Calculated properties

formula & space group & system & theory & remark & result \\
\hline
Ga$_{4}$Ir$_{2}$Mn & R$\bar{3}$m & - & MACE-MPA-0 (machine-learned potential) & - & elastic constant C$_{44}$ 25.92 GPa; Poisson's ratio (Hill) 0.395; longitudinal wave velocity of the polycrystalline aggregate 4.094 km/s; aggregate shear-wave velocity V$_{S}$ 1.703 km/s; Debye characteristic temperature from elastic data 230.5 K \\
YAgCuIn & F-43m & - & DFT-PBEsol & - & elastic constant C$_{44}$ 43.59 GPa; Poisson's ratio (Hill) 0.345; longitudinal wave velocity of the polycrystalline aggregate 4.079 km/s; aggregate shear-wave velocity V$_{S}$ 1.986 km/s; Debye characteristic temperature from elastic data 248.9 K \\
CuLa$_{2}$Ni$_{4}$Si$_{3}$ & P$\bar{4}$m2 & - & SevenNet-0 (machine-learned potential) & - & elastic constant C$_{44}$ 34.47 GPa; Poisson's ratio (Hill) 0.390; longitudinal wave velocity of the polycrystalline aggregate 4.727 km/s; aggregate shear-wave velocity V$_{S}$ 2.010 km/s; Debye characteristic temperature from elastic data 267.4 K \\
Hf4Pd4TlInSb2 & I-4 & - & PET-OMat-S+D3(BJ) (machine-learned potential) & - & elastic constant C$_{44}$ 65.97 GPa; Poisson's ratio (Hill) 0.305; longitudinal wave velocity of the polycrystalline aggregate 4.303 km/s; aggregate shear-wave velocity V$_{S}$ 2.278 km/s; Debye characteristic temperature from elastic data 275.3 K \\
BiHInRb & P3m1 & - & DFT-PBEsol & - & elastic constant C$_{44}$ 11.82 GPa; Poisson's ratio (Hill) 0.256; longitudinal wave velocity of the polycrystalline aggregate 2.495 km/s; aggregate shear-wave velocity V$_{S}$ 1.430 km/s; Debye characteristic temperature from elastic data 151.9 K \\
Mg2AlBiO6 & R3 & - & MACE-MPA-0 (machine-learned potential) & - & elastic constant C$_{44}$ 81.52 GPa; Poisson's ratio (Hill) 0.279; longitudinal wave velocity of the polycrystalline aggregate 6.945 km/s; aggregate shear-wave velocity V$_{S}$ 3.845 km/s; Debye characteristic temperature from elastic data 572.1 K \\
BGaN$_{2}$ & P3m1 & - & MACE-MPA-0 (machine-learned potential) & - & elastic constant C$_{44}$ 79.94 GPa; Poisson's ratio (Hill) 0.322; calculated Vickers hardness (empirical relation) 11.97 GPa; longitudinal wave velocity of the polycrystalline aggregate 7.639 km/s; aggregate shear-wave velocity V$_{S}$ 3.912 km/s; Debye characteristic temperature from elastic data 634.3 K \\
AsBaRb & P$\bar{6}$2m & same cell size and shape as KBaAs & SevenNet-0 (machine-learned potential) & - & elastic constant C$_{44}$ 9.25 GPa; Poisson's ratio (Hill) 0.351; longitudinal wave velocity of the polycrystalline aggregate 2.939 km/s; aggregate shear-wave velocity V$_{S}$ 1.407 km/s; Debye characteristic temperature from elastic data 141.9 K \\
InSe & P6$_{3}$mc & - & PET-OMat-S+D3(BJ) (machine-learned potential) & - & elastic constant C$_{44}$ 9.47 GPa; Poisson's ratio (Hill) 0.283 \\
TiCr2Co9 & P4/mmm & - & MACE-MPA-0 (machine-learned potential) & - & elastic constant C$_{44}$ 142.5 GPa; Poisson's ratio (Hill) 0.265; longitudinal wave velocity of the polycrystalline aggregate 6.314 km/s; aggregate shear-wave velocity V$_{S}$ 3.573 km/s; Debye characteristic temperature from elastic data 529.1 K \\
GaPd & Pm$\bar{3}$m & - & DFT-PBEsol & - & elastic constant C$_{44}$ 48.00 GPa; Poisson's ratio (Hill) 0.411; longitudinal wave velocity of the polycrystalline aggregate 4.458 km/s; aggregate shear-wave velocity V$_{S}$ 1.729 km/s; Debye characteristic temperature from elastic data 240.1 K \\
SrMgPd4Sn2 & R-3m & - & SevenNet-l3i5 (machine-learned potential) & - & elastic constant C$_{44}$ 18.44 GPa; Poisson's ratio (Hill) 0.377; longitudinal wave velocity of the polycrystalline aggregate 3.564 km/s; aggregate shear-wave velocity V$_{S}$ 1.583 km/s; Debye characteristic temperature from elastic data 194.1 K \\
O$_{4}$SbY & I4$_{1}$/amd & - & MACE-MPA-0 (machine-learned potential) & - & elastic constant C$_{44}$ 45.66 GPa; Poisson's ratio (Hill) 0.324; longitudinal wave velocity of the polycrystalline aggregate 5.980 km/s; aggregate shear-wave velocity V$_{S}$ 3.051 km/s; Debye characteristic temperature from elastic data 411.1 K \\
Y3Pd2In7 & R-3m & - & MACE-MPA-0 (machine-learned potential) & - & elastic constant C$_{44}$ 4.50 GPa; Poisson's ratio (Hill) 0.416 \\
In$_{2}$Ni$_{5}$Pd & I4/mmm & - & hybrid DFT (HSE06) & doubtful & elastic constant C$_{44}$ 40.04 GPa; Poisson's ratio (Hill) 0.376; longitudinal wave velocity of the polycrystalline aggregate 4.456 km/s; aggregate shear-wave velocity V$_{S}$ 1.984 km/s; Debye characteristic temperature from elastic data 279.1 K \\
W2MnRu3 & P4/mmm & - & PET-OMat-S (machine-learned potential) & not the ground state & elastic constant C$_{44}$ 140.3 GPa; Poisson's ratio (Hill) 0.305; longitudinal wave velocity of the polycrystalline aggregate 4.985 km/s; aggregate shear-wave velocity V$_{S}$ 2.639 km/s; Debye characteristic temperature from elastic data 362.0 K \\
Br$_{6}$PbSbTl & P312 & - & PET-OMAD-S (machine-learned potential) & - & elastic constant C$_{44}$ 5.65 GPa; Poisson's ratio (Hill) 0.381; longitudinal wave velocity of the polycrystalline aggregate 1.949 km/s; aggregate shear-wave velocity V$_{S}$ 0.855 km/s; Debye characteristic temperature from elastic data 86.12 K \\
I$_{6}$SnSr$_{2}$ & R$\bar{3}$m & - & PET-OMAD-S+D3(BJ) (machine-learned potential) & - & elastic constant C$_{44}$ 8.56 GPa; Poisson's ratio (Hill) 0.301 \\
AlRh$_{4}$Sc$_{2}$Zn & R$\bar{3}$m & - & PET-OMat-S (machine-learned potential) & - & elastic constant C$_{44}$ 68.46 GPa; Poisson's ratio (Hill) 0.302; longitudinal wave velocity of the polycrystalline aggregate 5.495 km/s; aggregate shear-wave velocity V$_{S}$ 2.925 km/s; Debye characteristic temperature from elastic data 393.1 K \\
CuIn$_{8}$Ni$_{2}$Pd & P422 & - & PET-OMat-S (machine-learned potential) & - & elastic constant C$_{44}$ 12.49 GPa; Poisson's ratio (Hill) 0.397; longitudinal wave velocity of the polycrystalline aggregate 3.300 km/s; aggregate shear-wave velocity V$_{S}$ 1.364 km/s; Debye characteristic temperature from elastic data 170.3 K \\
Mn6ZnSn & P-6m2 & - & PET-OMat-S (machine-learned potential) & not the ground state & elastic constant C$_{44}$ 56.98 GPa; Poisson's ratio (Hill) 0.303; longitudinal wave velocity of the polycrystalline aggregate 4.393 km/s; aggregate shear-wave velocity V$_{S}$ 2.337 km/s; Debye characteristic temperature from elastic data 328.9 K \\
NScTi$_{2}$ & R$\bar{3}$m & same cell size and shape as Ti$_{2}$GaN & MACE-MPA-0 (machine-learned potential) & - & elastic constant C$_{44}$ 31.53 GPa; Poisson's ratio (Hill) 0.379; longitudinal wave velocity of the polycrystalline aggregate 7.864 km/s; aggregate shear-wave velocity V$_{S}$ 3.471 km/s; Debye characteristic temperature from elastic data 494.5 K \\
AuTi$_{4}$Zn$_{3}$ & P4/mmm & - & SevenNet-l3i5 (machine-learned potential) & - & elastic constant C$_{44}$ 72.66 GPa; Poisson's ratio (Hill) 0.369; longitudinal wave velocity of the polycrystalline aggregate 4.751 km/s; aggregate shear-wave velocity V$_{S}$ 2.163 km/s; Debye characteristic temperature from elastic data 288.3 K \\
ordered Sn$_{0.5}$Ge$_{1.5}$C$_{3}$ & I$\bar{4}$m2 & - & PET-OMAD-S (machine-learned potential) & - & elastic constant C$_{44}$ 125.2 GPa; Poisson's ratio (Hill) 0.240; calculated Vickers hardness (empirical relation) 16.73 GPa; longitudinal wave velocity of the polycrystalline aggregate 7.355 km/s; aggregate shear-wave velocity V$_{S}$ 4.301 km/s; Debye characteristic temperature from elastic data 632.2 K \\
MgO$_{2}$Sn & I4mm & - & MACE-MPA-0+D3(BJ) (machine-learned potential) & - & elastic constant C$_{44}$ 14.66 GPa; Poisson's ratio (Hill) 0.349 \\
As$_{2}$Bi$_{4}$S$_{3}$ & P$\bar{3}$m1 & - & SevenNet-l3i5+D3(BJ) (machine-learned potential) & - & elastic constant C$_{44}$ 33.62 GPa; Poisson's ratio (Hill) 0.294 \\
Al$_{2}$As$_{3}$In$_{4}$Sb$_{3}$ & P$\bar{4}$m2 & - & DFT-PBEsol & - & elastic constant C$_{44}$ 32.53 GPa; Poisson's ratio (Hill) 0.292; calculated Vickers hardness (empirical relation) 3.811 GPa; longitudinal wave velocity of the polycrystalline aggregate 4.074 km/s; aggregate shear-wave velocity V$_{S}$ 2.208 km/s; Debye characteristic temperature from elastic data 237.4 K \\
RuPt2AgCu4 & R-3m & - & SevenNet-0 (machine-learned potential) & - & elastic constant C$_{44}$ 34.93 GPa; Poisson's ratio (Hill) 0.399; longitudinal wave velocity of the polycrystalline aggregate 4.057 km/s; aggregate shear-wave velocity V$_{S}$ 1.662 km/s; Debye characteristic temperature from elastic data 234.1 K \\
Ge$_{2}$Hf$_{2}$Ru & P4/mbm & - & PET-OMat-S (machine-learned potential) & - & elastic constant C$_{44}$ 90.92 GPa; Poisson's ratio (Hill) 0.277; longitudinal wave velocity of the polycrystalline aggregate 4.776 km/s; aggregate shear-wave velocity V$_{S}$ 2.651 km/s; Debye characteristic temperature from elastic data 339.9 K \\
Cu$_{3}$InO$_{12}$V$_{4}$ & Im$\bar{3}$ & - & DFT (r2SCAN) & - & elastic constant C$_{44}$ 86.42 GPa; maximum local spin moment 0.922 μ_B; Poisson's ratio (Hill) 0.324; longitudinal wave velocity of the polycrystalline aggregate 7.785 km/s; aggregate shear-wave velocity V$_{S}$ 3.970 km/s; Debye characteristic temperature from elastic data 622.5 K \\
Ba$_{2}$CuH$_{6}$ & I4/mmm & - & SevenNet-0 (machine-learned potential) & - & elastic constant C$_{44}$ 19.90 GPa; Poisson's ratio (Hill) 0.334; longitudinal wave velocity of the polycrystalline aggregate 3.635 km/s; aggregate shear-wave velocity V$_{S}$ 1.815 km/s; Debye characteristic temperature from elastic data 252.6 K \\
Ba2TaO4 & I4/mmm & - & MACE-MPA-0 (machine-learned potential) & - & elastic constant C$_{44}$ 39.62 GPa; Poisson's ratio (Hill) 0.247; longitudinal wave velocity of the polycrystalline aggregate 4.211 km/s; aggregate shear-wave velocity V$_{S}$ 2.440 km/s; Debye characteristic temperature from elastic data 314.2 K \\